Task: estimate the GGA-PBEsol result for CdHfZn (No. 107).
Answer: lowest optical phonon at the zone centre (negative if imaginary) 95.73 cm⁻¹, resistivity from phonons at 300 K (in the basal plane) 12.53 μΩ cm, resistivity from phonons at 300 K (along c) 31.73 μΩ cm, electron-phonon coupling constant λ 0.320 and electrons' mean free path at 300 K 8.233 nm

Q: What does PET-OMat-S (machine-learned potential) give for Ti6Ga2P (No. 189)?
A: The lowest optical phonon at the zone centre (negative if imaginary) is 129.5 cm⁻¹.

Task: estimate the r²SCAN result for CrPt2Pd (P4/mmm).
Answer: lowest optical phonon at the zone centre (negative if imaginary) 112.6 cm⁻¹

Q: What does r²SCAN give for NiSi2 (Fm-3m) (-0.75% biaxial strain in the (110) plane)?
A: The lowest optical phonon at the zone centre (negative if imaginary) is 317.4 cm⁻¹, the electron-phonon coupling constant λ is 0.270 and the electrons' mean free path at 300 K is 14.10 nm.